Calculated properties

r2SCAN+rVV10 run on cubic Cu₃NbSe₄(110) with a face-centered cubic Pt(100) overlayer, coincidence cell 4 finished: shortest distance across = 2.35 Å, interface dipole = 0.572 eV
r2SCAN+rVV10 run on P213 CoSi(110) on I-42d ZnSiAs2(110) finished: shortest distance across = 2.21 Å, interface dipole = 0.578 eV
r2SCAN+rVV10 run on Fm-3m TiC(100) on Fm-3m CaS(100) finished: shortest distance across = 2.98 Å, interface dipole = 0.635 eV
r2SCAN+rVV10 run on Fm-3m VN(100) on Pnma SrSnO3(010) finished: shortest distance across = 2.13 Å, interface dipole = 0.416 eV